Computed values

wurtzite AlN with 4.17% La on the cation sublattice, stress-free, one quasi-random Al46La2N48 cell, single domain by HSE06 (remark: the same calculation in r2SCAN+rVV10 missed its lab check) => piezo coefficient d33 5.9 pm/V, piezo coefficient d31 -2.4 pm/V, piezo coefficient d15 -3.8 pm/V, effective d33,f of a film clamped by its substrate, along c 4.38 pm/V
wurtzite GaN with 20.8% B on the cation sublattice, stress-free, one quasi-random Ga38B10N48 cell, single domain by r2SCAN (remark: the same calculation in r2SCAN+rVV10 missed its lab check; functionals disagree widely) => piezo coefficient d33 0.7 pm/V, effective d33,f of a film clamped by its substrate, along c 0.24 pm/V